First-principles data

1. MgHgSn2P4 [I-4]: DFT (r2SCAN) cell length a 5.909 Å, lattice constant c 11.55 Å, crystal density 4.827 g/cm³, average nearest-neighbour interatomic distance 2.531 Å, mean interatomic distance between tin and its 4 nearest neighbouring atoms 2.523 Å
2. YHBrI [No. 186], -2% uniaxial strain along [0001]: r²SCAN+D3(BJ) (remark: without LO-TO splitting) top zone-centre optical mode 1006 cm^-1